Calculations on a Br_Se center (next to 3 Pt) in Pt₃NiSe₈ in R3̄m (1 out of 32) with r2SCAN+D3(BJ) yield a density of states N(E) averaged over approximately E_F ± 0.4 eV of 0.247 states/eV per atom.